DFT results

| Compound | Space group | Method | Result |
|---|---|---|---|
| Mn2O(AsO4) | C2/c | r2SCAN+U | theoretical density 4.56 g cm⁻³ |
| HgAl2S4 (mercury aluminum sulfide) | I-4 | PBE | formation energy from the elements -0.83 eV per atom |